Simulation summary

Calculations on interstitial Au in a-SiN:H with 20 at.% H (charge 0, mean over cells' lowest sites) with DD-PBE0 on r2SCAN geometries (remark: not checked against measurements; the glass is a bond-switching model; the guest binds to a flaw of the glass in some cells) yield an incorporation energy relative to an isolated Au atom of -0.63 eV.
Calculations on iridium on a lattice site (IrRu) in Ru (P63/mmc) with r²SCAN (remark: not checked against measurements) yield a solution energy of Ir relative to bulk Ir of -0.26 eV.
Calculations on an V atom inserted into amorphous Ti47N33O20 (relaxed from the largest voids, mean over sites) with PBEsol on r2SCAN geometries (remark: not checked against measurements; a learned potential made the glass; an estimate, as the glass settled further at some sites) yield an E_sol (ref. bulk V) of 0.12 eV.
With r2SCAN+rVV10 on r2SCAN geometries, we obtain for amorphous SiOₓ (x = 1.5) containing one interstitial Co atom (charge +2, Fermi level at mid-gap, mean over cells' lowest sites) (remark: not checked against measurements; the glass is a bond-switching model) an E_sol (ref. bulk Co) of 4.97 eV and an incorporation energy relative to an isolated Co atom of 0.08 eV.
Calculations on interstitial B in V (Im-3m) (most stable site, B next to 6 V, B taken from α-rhombohedral B) with r2SCAN+rVV10 on rescaled r2SCAN geometries (remark: the same calculation in r2SCAN missed its lab check on heats of solution; run without spin, though r2SCAN would give the crystal moments) yield a solution energy E_sol excluding zero-point energy of 0.05 eV.
Calculations on silver interstitial in amorphous HfSiO4 (charge -1, Fermi level at mid-gap, mean over cells' lowest sites) with HSE06 on r2SCAN geometries (remark: not checked against measurements; a learned potential made the glass) yield an incorporation energy relative to an isolated Ag atom of 0.90 eV.
With RPBE on r2SCAN geometries, we obtain for La on Ta's site in TaC (Fm-3m) (remark: not checked against measurements) a heat of solution of lanthanum (references: bulk La and bulk Ta) of 3.93 eV.
With optB86b-vdW on r2SCAN geometries, we obtain for Cu on Ni's site in NiSi2 (Fm-3m) (rich limits set by the pure elements or spontaneous vacancies, ignoring other compounds) (remark: not checked against measurements) a solution energy of Cu under Ni-rich conditions, relative to bulk Cu of 1.82 eV and a solution energy of Cu under Si-rich conditions, relative to bulk Cu of 0.84 eV.
Calculations on a rhodium substitutional on aluminum (RhAl) in Al2Pt (Fm-3m) with RPBE on r2SCAN geometries (remark: not checked against measurements) yield a heat of solution of rhodium (references: bulk Rh and bulk Al) of 1.19 eV.
With r2SCAN on r2SCAN+rVV10 geometries, we obtain for one Ne atom in Ta2O5 in the amorphous state (at one cell's lowest site, centred 2.82 Å from the nearest atom of the undisturbed glass, closest contact Ne to O 2.83 Å) (remark: not checked against measurements; a learned potential made the glass) a gas insertion energy E_ins (w.r.t. the free gas, negative for binding) of -0.03 eV.
With DD-PBE0 on r2SCAN geometries, we obtain for an extra cobalt atom in CH2-bridged organosilicate glass (SiCOH) with a CH2 bridge fraction of 0.25 (charge +2, Fermi level at mid-gap, mean over cells' lowest sites) (remark: not checked against measurements; the glass is a bond-switching model) an incorporation energy relative to an isolated Co atom of 0.00 eV.
With PBEsol on r2SCAN geometries, we obtain for a rhenium substitutional on tungsten (ReW) in WSi2 (I4/mmm) (rich limits set by the pure elements or spontaneous vacancies, ignoring other compounds) (remark: not checked against measurements; may not be converged with the cell's size) a solution energy of Re under W-rich conditions, relative to bulk Re of 0.11 eV and a solution energy of Re under Si-rich conditions, relative to bulk Re of -1.23 eV.